Computed values

When a Ga atom (bonded to 4 O; 3.34 Å from the defect) at interstitial H (charge -1; as H on metal; nearest metals In at 1.8 Å, In at 2.0 Å, Ga at 3.3 Å, Ga at 3.4 Å and Ga at 3.5 Å) in indium gallium oxide (amorphous, 3 In per 1 Ga) is calculated with r²SCAN (remark: not checked against measurements; a learned potential made the glass; usually not the lowest form at this charge; includes a lasting rearrangement of the glass; without the cell's charged background, about 0.2 eV higher per unit of positive charge; with the core hole its sign may differ), the ΔE_B(Ga 1s, initial state) with respect to the pristine-film Ga average is 0.01 eV and the defect-induced initial-state shift in the Ga 1s binding energy of the same atom is 0.01 eV.
We ran HSE06 on r2SCAN geometries on an O atom (bonded to 4 In; 2.87 Å from the defect) at interstitial H (charge -1; as a hydroxyl; nearest metals Zn at 2.4 Å, In at 2.6 Å, In at 2.7 Å, In at 2.7 Å and In at 2.8 Å) in amorphous In-Ga-Zn oxide (In:Ga:Zn = 5:1:3) (remark: such values missed their lab check; a learned potential made the glass; it may ionize in a larger cell; metals trap two of the electrons, and in HSE06 such forms are almost never as stable as charge +1) and found that its NQCC C_Q for ¹⁷O is -2.95 MHz.
We ran r2SCAN+rVV10 on 4-atom Pt cluster on CH3-covered Si(111) with full coverage of one CH3 on each top-layer Si atom (most stable isomer not lying flat on the surface) and found that its r_min(Pt-Pt) within the cluster is 2.49 Å, its shortest distance to a surface H atom is 1.79 Å, its Bader net charge on the supported cluster (positive = electron-deficient) is -0.17 e, its Hirshfeld net spin population N↑ − N↓ of the cluster is 1.9 Bohr magnetons and its adhesion energy of the cluster to the support, without cluster relaxation energy (positive = attractive) is 2.03 eV.
We ran HSE06 on r2SCAN geometries on an O atom (bonded to 1 Ga and 2 Zn; 3.67 Å from the defect) at an O vacancy (charge +2; the missing O was bonded to 1 Ga and 3 Zn; nearest metals Zn at 2.3 Å, Zn at 2.4 Å, Ga at 2.7 Å, Zn at 2.7 Å and Zn at 3.2 Å) in gallium zinc oxide (amorphous, 1 Ga per 5 Zn) (remark: such values missed their lab check; a learned potential made the glass) and found that its NQCC C_Q for ¹⁷O is -5.24 MHz.